DFT results

| Compound | Case | Functional | Remark | Result |
|---|---|---|---|---|
| the reaction Al(acac)I* → Al(acac)* + I* on Al/Ni-terminated NiAl(110) | acac: acetylacetonate | harmonic transition-state theory on rev-vdW-DF2 | this method missed its lab check on barriers; the saddle has no imaginary mode on a rigid slab; an earlier saddle may be higher | lg(k_fwd/s⁻¹) at 200 °C 10.1; lg(k_fwd/s⁻¹) at 300 °C 10.6; lg(k_fwd/s⁻¹) at 400 °C 10.9; 300 °C reverse rate constant per site at unit coverages, log10(k/s⁻¹) 10.9 |
| surface reaction CH2OH_ads → CH2_ads + OH_ads over Rh(211) | - | harmonic transition-state theory on RPBE//rev-vdW-DF2 | - | lg(k_fwd/s⁻¹) at 200 °C 6.9; lg(k_fwd/s⁻¹) at 300 °C 8.1; lg(k_fwd/s⁻¹) at 400 °C 9.0; 300 °C reverse rate constant per site at unit coverages, log10(k/s⁻¹) 1.2 |
| reaction TiBr2* + H* → TiBr* + HBr* on Si-terminated C54-TiSi2(111) | - | harmonic transition-state theory on rev-vdW-DF2 | this method missed its lab check on barriers | 200 °C forward rate constant per site at unit coverages, log10(k/s⁻¹) -1.9; 300 °C forward rate constant per site at unit coverages, log10(k/s⁻¹) 0.7; 400 °C forward rate constant per site at unit coverages, log10(k/s⁻¹) 2.6; 300 °C reverse rate constant per site at unit coverages, log10(k/s⁻¹) 11.6 |
| bond scission of adsorbed Ir(C2H5)Cl2 that gives Ir(C2H4)Cl2* and H* on iridium (111) | - | harmonic transition-state theory on RPBE//rev-vdW-DF2 | further bonds break past the saddle | lg(k_fwd/s⁻¹) at 200 °C 11.7; lg(k_fwd/s⁻¹) at 300 °C 11.9; lg(k_fwd/s⁻¹) at 400 °C 12.0; 300 °C reverse rate constant per site at unit coverages, log10(k/s⁻¹) 10.4 |
| the reaction CH3NCCH2* → CH2CNCH2* + H* on Al-terminated RuAl(100) | - | harmonic transition-state theory on r²SCAN+rVV10//rev-vdW-DF2 | the same calculation in rev-vdW-DF2 missed its lab check on barriers; the barrier may be too low, as DFT didn't follow the whole path | lg(k_fwd/s⁻¹) at 200 °C 1.6; lg(k_fwd/s⁻¹) at 300 °C 3.7; lg(k_fwd/s⁻¹) at 400 °C 5.1; 300 °C reverse rate constant per site at unit coverages, log10(k/s⁻¹) 6.9; log10 of the probability of reaction per surface impingement from the gas at 300 °C 0.0 |
| surface reaction Al(CH3)3* + RhCl(CO)2* ⟶ Al(CH3)3Cl* + Rh(CO)2* on the Al/Rh-terminated RhAl(110) slab | - | harmonic transition-state theory on optB88-vdW//rev-vdW-DF2 | the same calculation in rev-vdW-DF2 missed its lab check on barriers | 200 °C forward rate constant per site at unit coverages, log10(k/s⁻¹) 10.2; 300 °C forward rate constant per site at unit coverages, log10(k/s⁻¹) 10.7; 400 °C forward rate constant per site at unit coverages, log10(k/s⁻¹) 11.0 |
| elementary step AlH(CH3)2Cl* + TaCl4* → Ta(CH3)Cl4* + AlH(CH3)Cl* on Al-terminated Al3Ta(110) | - | harmonic transition-state theory on r²SCAN+rVV10//rev-vdW-DF2 | the same calculation in rev-vdW-DF2 missed its lab check on barriers; the program warned about an electronic state; the saddle is only one stage's, and another may be higher; the barrier may be too low, as DFT didn't follow the whole path; DFT didn't follow the whole path | 200 °C forward rate constant per site at unit coverages, log10(k/s⁻¹) -8.7; 300 °C forward rate constant per site at unit coverages, log10(k/s⁻¹) -5.2; 400 °C forward rate constant per site at unit coverages, log10(k/s⁻¹) -2.8 |
| cleavage of oxygen from surface-bound CFCCHC(CF2)O, with CF2CCHCCF and O both staying adsorbed, on θ-CuAl2(001) terminated by aluminum | - | harmonic transition-state theory on rev-vdW-DF2 | this method missed its lab check on barriers | lg(k_fwd/s⁻¹) at 200 °C 2.0; lg(k_fwd/s⁻¹) at 300 °C 4.1; lg(k_fwd/s⁻¹) at 400 °C 5.6; 300 °C reverse rate constant per site at unit coverages, log10(k/s⁻¹) -6.7 |
| HF* → F* + H* on O-precovered Ru(0001) (9.8 O/nm²) | 1.02 nm² cell | harmonic transition-state theory on optB88-vdW//rev-vdW-DF2 | the same calculation in rev-vdW-DF2 missed its lab check on clean surfaces' barriers | lg(k_fwd/s⁻¹) at 200 °C 3.9; lg(k_fwd/s⁻¹) at 300 °C 5.5; lg(k_fwd/s⁻¹) at 400 °C 6.6; 300 °C reverse rate constant per site at unit coverages, log10(k/s⁻¹) 7.1; common logarithm of the reaction probability per surface collision from the gas phase at 300 °C, layer blocking not included -6.1 |
| the reaction cyclo[C(CH3)CH2CH2CHCH]* → MeCpH* + H* on Sc/Si-terminated ScSi(010) (axes c < a < b) | MeCpH: 1-methylcyclopentadiene | harmonic transition-state theory on r²SCAN+rVV10//rev-vdW-DF2 | the same calculation in rev-vdW-DF2 missed its lab check on barriers; the program warned about an electronic state; the barrier may be too low, as DFT didn't follow the whole path | lg(k_fwd/s⁻¹) at 200 °C 4.8; lg(k_fwd/s⁻¹) at 300 °C 6.2; lg(k_fwd/s⁻¹) at 400 °C 7.1 |
| surface reaction Mo(CH2CHCHCH2)(ads) + O(ads) → Mo(CH2CHCCH2)(ads) + OH(ads) on Mo(110) | - | harmonic transition-state theory on r²SCAN+rVV10//rev-vdW-DF2 | the same calculation in rev-vdW-DF2 missed its lab check on barriers | 200 °C forward rate constant per site at unit coverages, log10(k/s⁻¹) -5.4; 300 °C forward rate constant per site at unit coverages, log10(k/s⁻¹) -2.1; 400 °C forward rate constant per site at unit coverages, log10(k/s⁻¹) 0.3 |
| reaction Ti(N(CH3)2)* + H* → Ti* + HN(CH3)2* on Al-terminated Al3Ti(110) | - | harmonic transition-state theory on r²SCAN+rVV10//rev-vdW-DF2 | the same calculation in rev-vdW-DF2 missed its lab check on barriers; the program warned about an electronic state; may include the slab's own magnetism; a lower minimum lies just before the saddle | 200 °C forward rate constant per site at unit coverages, log10(k/s⁻¹) -3.5; 300 °C forward rate constant per site at unit coverages, log10(k/s⁻¹) -0.6; 400 °C forward rate constant per site at unit coverages, log10(k/s⁻¹) 1.4 |
| CH3C(C)C(CH)CH3_ads → CH3C(C)C(C)CH3_ads + H_ads step on the Ru/Si-terminated surface of CsCl-type RuSi(110) | - | harmonic transition-state theory on r²SCAN+rVV10//rev-vdW-DF2 | the same calculation in rev-vdW-DF2 missed its lab check on barriers | lg(k_fwd/s⁻¹) at 200 °C 9.9; lg(k_fwd/s⁻¹) at 300 °C 10.5; lg(k_fwd/s⁻¹) at 400 °C 10.9; 300 °C reverse rate constant per site at unit coverages, log10(k/s⁻¹) 9.6 |
| CH3Br* dissociation to CH3* + Br* on the (110) face of the γ phase of TiAl, Al-terminated | - | harmonic transition-state theory on r²SCAN+rVV10//rev-vdW-DF2 | the same calculation in rev-vdW-DF2 missed its lab check on barriers; the slab's lower magnetic state isn't used | lg(k_fwd/s⁻¹) at 200 °C 4.4; lg(k_fwd/s⁻¹) at 300 °C 5.9; lg(k_fwd/s⁻¹) at 400 °C 6.9; 300 °C reverse rate constant per site at unit coverages, log10(k/s⁻¹) -5.6; log10 of the probability of reaction per surface impingement from the gas at 300 °C -5.6 |
| the reaction (EtCp)* → cyclo[C(CHCH3)CHCHCHCH]* + H* on Ni/Si-terminated NiSi(111) | - | harmonic transition-state theory on RPBE//rev-vdW-DF2 | the barrier may be too low, as DFT didn't follow the whole path | lg(k_fwd/s⁻¹) at 200 °C -0.4; lg(k_fwd/s⁻¹) at 300 °C 2.0; lg(k_fwd/s⁻¹) at 400 °C 3.7; 300 °C reverse rate constant per site at unit coverages, log10(k/s⁻¹) 1.8 |
| MoO(NH3)* → MoO* + NH3* on the Mo/N-terminated β-Mo2N(001) surface | - | harmonic transition-state theory on rev-vdW-DF2 | this method missed its lab check on barriers | lg(k_fwd/s⁻¹) at 200 °C 1.9; lg(k_fwd/s⁻¹) at 300 °C 3.9; lg(k_fwd/s⁻¹) at 400 °C 5.3 |
| bond scission of adsorbed CH2CN that gives CHCN* and H* on nickel (111) | - | harmonic transition-state theory on optB88-vdW//rev-vdW-DF2 | the same calculation in rev-vdW-DF2 missed its lab check on barriers | lg(k_fwd/s⁻¹) at 200 °C 4.1; lg(k_fwd/s⁻¹) at 300 °C 5.6; lg(k_fwd/s⁻¹) at 400 °C 6.7; 300 °C reverse rate constant per site at unit coverages, log10(k/s⁻¹) 6.6 |
| reaction Ni(CH3NC(CH3)NCH2)* → Ni* + CH3NC(CH3)NCH2* on Ni-terminated δ-Ni2Si(100) (axes b < a < c) | - | harmonic transition-state theory on RPBE//rev-vdW-DF2 | - | lg(k_fwd/s⁻¹) at 200 °C 10.6; lg(k_fwd/s⁻¹) at 300 °C 11.0; lg(k_fwd/s⁻¹) at 400 °C 11.3; 300 °C reverse rate constant per site at unit coverages, log10(k/s⁻¹) 9.9 |
| reaction Ta((CH3)3CN)(N(CH3)2)3(NH3)* → Ta((CH3)3CN)(N(CH3)2)3* + NH3* on N-terminated ε-TaN(10-11) | - | harmonic transition-state theory on rev-vdW-DF2 | this method missed its lab check on barriers | lg(k_fwd/s⁻¹) at 200 °C 10.4; lg(k_fwd/s⁻¹) at 300 °C 11.0; lg(k_fwd/s⁻¹) at 400 °C 11.4; 300 °C reverse rate constant per site at unit coverages, log10(k/s⁻¹) -4.0 |
| the reaction Ti(NH2)Br3* → Ti(HBr)(NH)Br2* on N/Ti-terminated TiN(100) | - | harmonic transition-state theory on r²SCAN+rVV10//rev-vdW-DF2 | the same calculation in rev-vdW-DF2 missed its lab check on barriers | lg(k_fwd/s⁻¹) at 200 °C -16.4; lg(k_fwd/s⁻¹) at 300 °C -10.9; lg(k_fwd/s⁻¹) at 400 °C -7.0; decadic logarithm of the backward rate coefficient in s⁻¹ at 300 °C 9.1 |
| CH3N(C)CH2(a) → CH3NC(a) + CH2(a), CoAl(110), Al/Co termination | - | harmonic transition-state theory on rev-vdW-DF2 | this method missed its lab check on barriers; the program warned about an electronic state | lg(k_fwd/s⁻¹) at 200 °C 4.0; lg(k_fwd/s⁻¹) at 300 °C 5.6; lg(k_fwd/s⁻¹) at 400 °C 6.8; 300 °C reverse rate constant per site at unit coverages, log10(k/s⁻¹) 0.9 |
| dissociation of adsorbed CH3F into adsorbed CH3 and F on the Al/Ir-terminated IrAl(110) surface | - | harmonic transition-state theory on RPBE//rev-vdW-DF2 | - | lg(k_fwd/s⁻¹) at 200 °C 3.5; lg(k_fwd/s⁻¹) at 300 °C 5.2; lg(k_fwd/s⁻¹) at 400 °C 6.4; 300 °C reverse rate constant per site at unit coverages, log10(k/s⁻¹) -3.6; log10 of the probability of reaction per surface impingement from the gas at 300 °C -10.9 |
| the reaction CHCHCHCHCH* → CHCHCHCH* + CH* on Si-terminated hexagonal MoSi2(10-11) | - | harmonic transition-state theory on rev-vdW-DF2 | this method missed its lab check on barriers | lg(k_fwd/s⁻¹) at 200 °C 1.7; lg(k_fwd/s⁻¹) at 300 °C 3.6; lg(k_fwd/s⁻¹) at 400 °C 5.0; 300 °C reverse rate constant per site at unit coverages, log10(k/s⁻¹) 2.9 |
| SiCl3CH2CHCH2* → CH2CHCH2* + SiCl3* on Si-terminated CoSi2(111) | - | harmonic transition-state theory on r²SCAN+rVV10//rev-vdW-DF2 | the same calculation in rev-vdW-DF2 missed its lab check on barriers | lg(k_fwd/s⁻¹) at 200 °C -3.4; lg(k_fwd/s⁻¹) at 300 °C -0.4; lg(k_fwd/s⁻¹) at 400 °C 1.7; 300 °C reverse rate constant per site at unit coverages, log10(k/s⁻¹) -9.4; log10 of the probability of reaction per surface impingement from the gas at 300 °C -12.3 |